DFT results

FePrSi<sub>2</sub> (Cmcm, no. 63) by r2SCAN -> Pr 5d partial density of states at the Fermi level per eV per Pr atom 0.35, Fe 3d partial density of states at the Fermi level per eV per Fe atom 0.78, Si 3p partial density of states at the Fermi level per eV per Si atom 0.12
BaPdSb (I41md) by r²SCAN+rVV10 -> Ba 5d partial density of states at the Fermi level per eV per Ba atom 0.31, Pd 4d partial density of states at the Fermi level per eV per Pd atom 0.37, Sb 5s partial density of states at the Fermi level per eV per Sb atom 0.014, Sb 5p partial density of states at the Fermi level per eV per Sb atom 0.78
Mo<sub>2</sub>TiS<sub>4</sub> (C2/m, no. 12) by r2SCAN -> Ti 3d partial density of states at the Fermi level per eV per Ti atom 0.63, Mo 4d partial density of states at the Fermi level per eV per Mo atom 0.33, S 3p partial density of states at the Fermi level per eV per S atom 0.054
HgPt<sub>4</sub>Eu (F-43m, no. 216) by r2SCAN -> Eu 5d partial density of states at the Fermi level per eV per Eu atom 0.16, Eu 4f partial density of states at the Fermi level per eV per Eu atom 3.19, Pt 5d partial density of states at the Fermi level per eV per Pt atom 0.37, Hg 5d partial density of states at the Fermi level per eV per Hg atom 0.007
Sn<sub>2</sub>Nb (Fddd, no. 70) by r2SCAN -> Nb 4d partial density of states at the Fermi level per eV per Nb atom 0.88, Sn 5s partial density of states at the Fermi level per eV per Sn atom 0.029, Sn 5p partial density of states at the Fermi level per eV per Sn atom 0.32
InZnHf<sub>6</sub> (P4/mmm, no. 123) by r2SCAN -> Hf 5d partial density of states at the Fermi level per eV per Hf atom 0.94, Zn 3d partial density of states at the Fermi level per eV per Zn atom 0.018, In 5s partial density of states at the Fermi level per eV per In atom 0.014, In 5p partial density of states at the Fermi level per eV per In atom 0.16
IrNiNb<sub>6</sub> (Pm-3, no. 200) by r2SCAN -> Nb 4d partial density of states at the Fermi level per eV per Nb atom 0.67, Ni 3d partial density of states at the Fermi level per eV per Ni atom 1.15, Ir 5d partial density of states at the Fermi level per eV per Ir atom 0.22
V<sub>2</sub>Hf<sub>2</sub>GeSi (P4mm, no. 99) by r2SCAN -> Hf 5d partial density of states at the Fermi level per eV per Hf atom 0.35, V 3d partial density of states at the Fermi level per eV per V atom 0.68, Ge 4s partial density of states at the Fermi level per eV per Ge atom 0.003, Ge 4p partial density of states at the Fermi level per eV per Ge atom 0.040, Si 3p partial density of states at the Fermi level per eV per Si atom 0.034
Au<sub>12</sub>MnMg<sub>3</sub> (P4/mmm, no. 123) by r2SCAN -> Mn 3d partial density of states at the Fermi level per eV per Mn atom 0.28, Au 5d partial density of states at the Fermi level per eV per Au atom 0.085
ZrB (Pnma) by r2SCAN -> Zr 4d partial density of states at the Fermi level per eV per Zr atom 0.93, B 2p partial density of states at the Fermi level per eV per B atom 0.15
ZnPt<sub>5</sub>V<sub>4</sub> (P4/mmm, no. 123) by r2SCAN -> V 3d partial density of states at the Fermi level per eV per V atom 1.19, Pt 5d partial density of states at the Fermi level per eV per Pt atom 0.22, Zn 3d partial density of states at the Fermi level per eV per Zn atom 0.007
InPt<sub>7</sub> (Fm-3m, no. 225) by r2SCAN -> Pt 5d partial density of states at the Fermi level per eV per Pt atom 1.30, In 5s partial density of states at the Fermi level per eV per In atom 0.14, In 5p partial density of states at the Fermi level per eV per In atom 0.096